DFT results

## AuC2Nb4Si in P-6m2, neutral silicon monovacancy (V_Si), supercell of 32 atoms
AM05 results
density of states within about 0.4 eV of the Fermi level: 0.493 states/eV per atom

## CoPTe in P2_13, (001) facet, 11.5 Å thick layer
PET-OMat-S (machine-learned potential) results
surface energy: 0.74 J/m2

## Al3MnSc3Si2 in P-62m, (10-10) facet, 22.8 Å thick layer
hybrid DFT (HSE06) results
remark: not the ground state
calculated band gap: 0.00 eV

## BaCu2Sb2 in P4/nmm, neutral barium monovacancy (V_Ba), supercell of 30 atoms
DFT (r2SCAN) results
mean outward shift of the defect site's first shell of neighbours: -0.047 Å
largest shift of a host atom: 0.145 Å

## AlB2N2P in I-4m2, (100) surface, 7.4 Å film
HISS results
ionization energy: 5.10 eV

## Au2IrMg3 in P4/mmm, (110) facet, 4.4 Å thick layer
hybrid DFT (HSE06) results
remark: doubtful: it includes the strain energy of another functional's geometry
surface energy: 1.18 J/m2

## Ti2IrSi2 in P4/mbm
SevenNet-0 (machine-learned potential) results
lowest optical phonon at the zone centre (negative if imaginary): 43.30 cm⁻¹

## PtU in Cmcm, (001) facet, 4.0 Å thick layer
BEEF-vdW results
work function: 3.92 eV

## Sr4Mg2In6Al7Cd in Amm2, middle pair
MACE-MPA-0 (machine-learned potential) results
interaction energy of the pair (negative for attraction): 0.006 eV

## AlCaGaZn2 in Imm2, (100) facet, 10.2 Å thick layer
DFT (PBEsol) results
work function: 3.98 eV

## AlCaIr2Zr in I-4m2, (100) facet, 6.3 Å thick layer
DFT (r2SCAN) results
surface energy: 1.48 J/m2

## RbScTl2Cl6 in R3, Zn substituting for Tl (site 1 of 2), 25% Zn
DFT (r2SCAN) results
net spin moment of the cell: 1 μB
largest spin moment on one atom: 0.335 μB

## In4GaAs3Sb2 in R3m, (11-20) surface, 4.4 Å film
DFT (r2SCAN) results
calculated band gap: 1.63 eV

## Co4Ti5W in P4/mmm, (110) facet, 6.4 Å thick layer
hybrid DFT (HSE06) results
remark: doubtful: it includes the strain energy of another functional's geometry
surface energy: 2.21 J/m2

## BiCY3 in P4/mbm
DFT (PBEsol) results
energy of formation: -0.64 eV/atom

## B4La2Mn3Ti in C222
DFT (r2SCAN) results
remark: doubtful
net moment: 0.36 μB/atom